First-principles data

Crystal	System	Functional	Bader charge of N (ground state) [e]	Change in the Bader charge of N (from the perfect crystal) [e]
2H-AlN	Sc-vacancy pair (Sc(Al)–Va(Al)), charge -3, atom: N with 3 Al at 1.78 to 2.32 Å and 1 Sc at 1.94 Å, 1.9 Å from the defect	DFT (r2SCAN)	-2.15	0.25